Simulation summary

compound	symmetry	theory	volume [Å3/atom]
InSeF	C2/m	SevenNet-l3i5+D3(BJ) (machine-learned potential)	21.1